Computed values

crystalline Hf3TaC4 on amorphous Al2O3 with 7 O/nm² between them
functional: r2SCAN
remark: a learned potential made the glass; this method failed its lab check
effective work function: 3.999 eV

FeMo gate electrode on a-Al₂O₃
functional: r2SCAN
remark: a learned potential made the glass; this method failed a lab check: effective work function on HfO₂
effective work function: 4.175 eV